First-principles data

Crystal	Symmetry	Functional	Result
Si$_4$H$_{11}$Cl$_3$	P1, no. 1	r2SCAN+D4	volumetric mass density 1.30 g/cc; energy above the lowest-energy combination of other phases 137 meV/atom
Rh$_3$Ca$_2$As	R$\bar{3}$m, no. 166	r2SCAN+rVV10	volumetric mass density 7.42 g/cc; energy above the lowest-energy combination of other phases -15 meV/atom; energy of cohesion 4.89 eV atom⁻¹; density of states at the Fermi level 0.48 per eV per atom
Cs4ZnO3	C2/c	DFT (PBE)	volumetric mass density 4.74 g/cc; energy above the lowest-energy combination of other phases -16 meV/atom; energy of cohesion 2.84 eV atom⁻¹
HgCu$_2$S$_2$	Amm2, no. 38	r2SCAN meta-GGA	volumetric mass density 6.81 g/cc; energy above the lowest-energy combination of other phases 65 meV/atom; energy of cohesion 3.01 eV atom⁻¹
NbHfB$_3$	Cmcm, no. 63	r2SCAN meta-GGA	volumetric mass density 9.62 g/cc; energy above the lowest-energy combination of other phases 13 meV/atom; energy of cohesion 7.24 eV atom⁻¹; density of states at the Fermi level 0.14 per eV per atom
ordered Cs$_{0.2}$Rb$_{0.8}$F	C2/m, no. 12	r2SCAN+rVV10	volumetric mass density 4.17 g/cc; energy above the lowest-energy combination of other phases 4 meV/atom; energy of cohesion 3.77 eV atom⁻¹
PbPd$_2$Y$_2$	P4/mbm, no. 127	r2SCAN meta-GGA	volumetric mass density 8.85 g/cc; energy above the lowest-energy combination of other phases -36 meV/atom; energy of cohesion 4.75 eV atom⁻¹; density of states at the Fermi level 0.51 per eV per atom
CoPbIO$_6$	P312, no. 149	r2SCAN+rVV10	volumetric mass density 6.83 g/cc; energy above the lowest-energy combination of other phases -35 meV/atom; energy of cohesion 3.89 eV atom⁻¹